First-principles data

Crystal	System	Theory	Remark	Result
substrate-free ZrO2 film with a thickness of 8 cation layers, cut parallel to the (101) plane of the polar Pca21 crystal	polar axis c, with 3 HCl taken up on each face per 37 Å² cell	r2SCAN on r2SCAN+rVV10 geometries	not checked against measurements; includes the effect of the field from its faces' net charge; the bare film is only metastable; it may have no barrier to the lower form; only metastable	energy change from the bare film (per HCl taken up, negative if favorable) -1.442 eV
t-Hf0.5Zr0.5O2 (001) slab in vacuum (P42/nmc, 4 cation layers)	indexed on a 3.6 × 3.6 × 5.2 Å cell, Hf and Zr in alternate planes, with 2 × (O replaced by 2 F) on each face per 26 Å² cell	PBEsol on r2SCAN+rVV10 geometries	not checked against measurements; the film left that phase as it relaxed, and what it became depends on the search; the bare film is only metastable	energy change from the bare film (per O replaced by 2 F, taking up HF and giving off H2O, negative if favorable) -2.131 eV